Computed values

Ag_Si defect in the topmost plane of the Si-terminated (111) surface of CoSi2; rev-vdW-DF2; height h of Ag above the top atoms of the bare surface: 0.63 angstrom; displacement Δr of Ag from its nominal lattice site: 0.63 angstrom; shortest Ag–Co distance: 2.56 angstrom; shortest Ag–Si distance: 3.03 angstrom; Bader charge on Ag: 0.01 e; largest atomic displacement in the host lattice: 0.04 angstrom